Computed values

Calculations on a complex of tungsten on the hafnium site and yttrium on the zirconium site in HZO [Pc, no. 7] (chemically ordered alloy) with PBE0 (remark: some electrons of W_Hf–Y_Zr(-5) may be the host's own; some electrons of W_Hf–Y_Zr(-7) may be the host's own; W_Hf–Y_Zr(-7) may not be converged) yield an E(5-/7-) - E_VBM of 5.96 eV. Calculations on interstitial H in Rb2GeS3 [C2/m] with HSE06 hybrid DFT yield an E(+/-) - E_VBM of 2.12 eV and an E_CBM - E(+/-) of 1.27 eV. With HSE06 hybrid DFT, we obtain for the fluorine vacancy in alpha-calcium fluoride an E(+/0) - E_VBM of 7.61 eV, an E_CBM - E(+/0) of 1.84 eV, an E(0/-) - E_VBM of 8.55 eV and an E_CBM - E(0/-) of 0.90 eV. Calculations on the barium vacancy in fluorite-type barium fluoride with HSE06 hybrid DFT (remark: further charges may be stable) yield an E(-/2-) - E_VBM of 1.62 eV and an E_CBM - E(-/2-) of 7.14 eV. With r²SCAN with HSE06 band edges, we obtain for La on Sr's site in Sr2GaGeN [P21/m] (site 2e at 0.2 0.25 0.97) an E(+/0) - E_VBM of 0.47 eV and an E_CBM - E(+/0) of 0.02 eV. With PBE0, we obtain for a complex of aluminum on the indium site and silicon on the indium site in cubic indium(III) oxide an E(2+/+) - E_VBM of 1.14 eV. Calculations on a tellurium-on-mercury antisite in HgCdTe2 [P-4m2, no. 115] with r²SCAN+rVV10 with HSE06 band edges (remark: further charges may be stable) yield an E(2+/+) - E_VBM of 0.10 eV, an E_CBM - E(2+/+) of 0.62 eV, an E(+/0) - E_VBM of 0.29 eV and an E_CBM - E(+/0) of 0.42 eV. Calculations on F on S's site in Cu4Zr7S16 [R3m] (site 9b at 0.17 0.83 0.26) with HSE06 hybrid DFT yield an E(+/0) - E_VBM of 1.09 eV and an E_CBM - E(+/0) of 0.00 eV.